When gaseous MoMeF (name: fluoro(methyl)molybdenum) is calculated with ωB97M-V//ωB97X-D3(BJ) (remark: a ground state's spin is unsure), the contribution of molybdenum 4d atomic orbitals to the molecular orbital holding the excess electron in the relaxed anion is 73 %, the contribution of molybdenum 5s atomic orbitals to the molecular orbital holding the excess electron in the relaxed anion is 17 %, the contribution of fluorine 2p atomic orbitals to the molecular orbital holding the excess electron in the relaxed anion is 5 % and the root-mean-square radius of the excess electron's orbital at the optimized anion geometry is 1.5 angstrom.
When gaseous MoClBr4 (name: tetrabromochloromolybdenum) is calculated with ωB97M-V//ωB97X-D3(BJ), the contribution of molybdenum 4d atomic orbitals to the molecular orbital holding the excess electron in the relaxed anion is 63 %, the contribution of bromine 4p atomic orbitals to the molecular orbital holding the excess electron in the relaxed anion is 26 %, the contribution of chlorine 3p atomic orbitals to the molecular orbital holding the excess electron in the relaxed anion is 8 % and the root-mean-square radius of the excess electron's orbital at the optimized anion geometry is 1.8 angstrom.
We ran ωB97M-V//ωB97X-D3(BJ) on gaseous MoCl3(NEtMe) (name: trichloro(ethylmethylamido)molybdenum) and found that its contribution of molybdenum 4d atomic orbitals to the molecular orbital holding the excess electron in the relaxed anion is 70 %, its contribution of chlorine 3p atomic orbitals to the molecular orbital holding the excess electron in the relaxed anion is 25 % and its root-mean-square radius of the excess electron's orbital at the optimized anion geometry is 1.7 angstrom.
We ran ωB97M-V//ωB97X-D3(BJ) on gaseous MoOF4 (name: tetrafluorooxomolybdenum) and found that its contribution of molybdenum 4d atomic orbitals to the molecular orbital holding the excess electron in the relaxed anion is 68 %, its contribution of fluorine 2p atomic orbitals to the molecular orbital holding the excess electron in the relaxed anion is 25 %, its fraction of the relaxed anion's excess-electron orbital outside the occupied free-atom shells is 6 % and its root-mean-square radius of the excess electron's orbital at the optimized anion geometry is 1.3 angstrom.
We ran ωB97M-V//ωB97X-D3(BJ) on gaseous MoCp2(NH2)2 (name: diamidobis(cyclopentadienyl)molybdenum) (remark: a ground state's spin is unsure) and found that its contribution of molybdenum 4d atomic orbitals to the molecular orbital holding the excess electron in the relaxed anion is 69 %, its contribution of carbon 2p atomic orbitals to the molecular orbital holding the excess electron in the relaxed anion is 14 %, its contribution of nitrogen 2p atomic orbitals to the molecular orbital holding the excess electron in the relaxed anion is 10 % and its root-mean-square radius of the excess electron's orbital at the optimized anion geometry is 1.8 angstrom.
When gaseous MoCl4(NEtMe) (name: tetrachloro(ethylmethylamido)molybdenum) is calculated with ωB97M-V//ωB97X-D3(BJ), the contribution of molybdenum 4d atomic orbitals to the molecular orbital holding the excess electron in the relaxed anion is 68 %, the contribution of chlorine 3p atomic orbitals to the molecular orbital holding the excess electron in the relaxed anion is 28 % and the root-mean-square radius of the excess electron's orbital at the optimized anion geometry is 1.7 angstrom.
When gaseous Mo(NtBu)F2 (name: (tert-butylimido)difluoromolybdenum) is calculated with ωB97M-V//ωB97X-D3(BJ), the contribution of molybdenum 4d atomic orbitals to the molecular orbital holding the excess electron in the relaxed anion is 63 %, the contribution of molybdenum 5s atomic orbitals to the molecular orbital holding the excess electron in the relaxed anion is 33 % and the root-mean-square radius of the excess electron's orbital at the optimized anion geometry is 1.7 angstrom.
When gaseous MoOCl3 (name: trichlorooxomolybdenum) is calculated with ωB97M-V//ωB97X-D3(BJ), the contribution of molybdenum 4d atomic orbitals to the molecular orbital holding the excess electron in the relaxed anion is 66 %, the contribution of chlorine 3p atomic orbitals to the molecular orbital holding the excess electron in the relaxed anion is 26 %, the contribution of oxygen 2p atomic orbitals to the molecular orbital holding the excess electron in the relaxed anion is 4 % and the root-mean-square radius of the excess electron's orbital at the optimized anion geometry is 1.6 angstrom.
When gaseous MoCl4(PMe3) (name: tetrachloro(trimethylphosphine)molybdenum) is calculated with ωB97M-V//ωB97X-D3(BJ), the contribution of molybdenum 4d atomic orbitals to the molecular orbital holding the excess electron in the relaxed anion is 70 %, the contribution of chlorine 3p atomic orbitals to the molecular orbital holding the excess electron in the relaxed anion is 26 % and the root-mean-square radius of the excess electron's orbital at the optimized anion geometry is 1.7 angstrom.
When gaseous MoH2Cl3 (name: trichlorodihydridomolybdenum) is calculated with ωB97M-V//ωB97X-D3(BJ), the contribution of molybdenum 4d atomic orbitals to the molecular orbital holding the excess electron in the relaxed anion is 70 %, the contribution of chlorine 3p atomic orbitals to the molecular orbital holding the excess electron in the relaxed anion is 24 % and the root-mean-square radius of the excess electron's orbital at the optimized anion geometry is 1.6 angstrom.
When gaseous Mo(CO)(NO) (name: carbonyl(nitrosyl)molybdenum) is calculated with ωB97M-V//ωB97X-D3(BJ) (remark: spin-contaminated), the contribution of molybdenum 4d atomic orbitals to the molecular orbital holding the excess electron in the relaxed anion is 71 %, the contribution of molybdenum 5s atomic orbitals to the molecular orbital holding the excess electron in the relaxed anion is 28 % and the root-mean-square radius of the excess electron's orbital at the optimized anion geometry is 1.5 angstrom.